First-principles data

MFM capacitor at 0 V (ferroelectric: Pca21 Hf0.5Zr0.5O2 (111), both electrodes: Pt (111)), 6 cation planes thick, ordered alloy, fcc Pt strained to fit the film, abrupt single-domain model, polarization counted from cubic fluorite, with 1 O added for each outermost cation at its top interface, polarized toward the top interface, at the interface that the polarization points toward
functional: r2SCAN+rVV10
remark: not checked against measurements; an electrode reconstructed
areal density of contacts from the film's O to the electrode's Pt: 24.3 per nm²
shortest length of contacts from the film's O to the electrode's Pt: 2.02 Å
mean length of contacts from the film's O to the electrode's Pt: 2.08 Å
areal density of contacts from the film's Hf to the electrode's Pt: 4.4 per nm²
shortest length of contacts from the film's Hf to the electrode's Pt: 3.31 Å
mean length of contacts from the film's Hf to the electrode's Pt: 3.39 Å